Computed values

K4ThS4 (C2/m) was studied in SevenNet-l3i5+D3(BJ) (machine-learned potential), where its volume equals 31.9 Å³ per atom.
AsO8Sc2V (Amm2) was studied in SevenNet-0 (machine-learned potential), where its lowest optical phonon at the zone centre (negative if imaginary) equals 122.0 cm⁻¹.